At the HSE06@PBE level, CdSiMoO6 (P312) (uniaxially strained by +1.2% along [1-100]) shows a calculated smallest direct gap of 3.950 eV.

At the GW (G0W0@PBE) level, zinc-blende CdTe (F-43m) shows a calculated smallest direct gap of 1.373 eV. Experimentally, it has a band gap of 1.45 eV (cubic).

According to GW (G0W0@PBE), wurtzite gallium(III) arsenide has a calculated smallest direct gap of 0.972 eV. Experimentally, GaAs (cubic, F-43m) has a band gap of 1.4 eV (298 K).

According to HSE06, YInN2 (R-3m) (at the lattice parameters of ScInN2) has a calculated smallest direct gap of 4.031 eV.

According to PBEsol, a free-standing 2D crystal of ordered GaTe0.5Se0.5 (uniaxial strain ε_yy = +2%, y in-plane and ⊥ shortest lattice vector) has a calculated smallest direct gap of 1.158 eV.

At the LDA level, ordered Sc0.5In0.25Ga0.125Al0.125N (Cm) (uniaxially strained by +1.5% along [010]) shows a calculated smallest direct gap of 0.999 eV.

According to HSE06, PbSiCSe (R3m) (2 GPa) has a calculated smallest direct gap of 1.489 eV.

According to PBEsol+D3(BJ), ZnSnO2 (P4mm) has a calculated smallest direct gap of 1.739 eV.

According to HSE06, cubic perovskite LAO (ε_biax = +1.5% in the (001) plane) has a calculated smallest direct gap of 4.818 eV. Measurements on unstrained LaAlO3 (perovskite, R-3c) find a band gap of 5.6 eV.

According to PBE, boron trioxide-I has a calculated smallest direct gap of 6.530 eV.

According to HSE06@PBE, Pb2SiSe4 (P21/c) (-1.5% biaxial strain in the (001) plane) has a calculated smallest direct gap of 1.852 eV.

According to PBE, Ge3Hf3N8 (Cc) has a calculated smallest direct gap of 2.257 eV.